| crystal | functional | charge state with the lowest formation energy at midgap EF [e] |
|---|---|---|
| V_Se vacancy in freestanding 1L-WSe2 (2H phase) at biaxial strain ε = +4% (tensile) | r2SCAN+rVV10 | 0.00 |